Simulation summary

Compound	System	Theory	Remark	Quadrupole coupling C_Q of ¹⁷O [MHz]
a-InGaZnO4 (cooling rate 3 K/ps)	O atom (bonded to 1 In and 2 Ga at 1.83 to 2.35 Å), sample 4, generated by quenching, no defect introduced	r2SCAN with semicore states	such values missed their lab check; a learned potential made the glass	5.58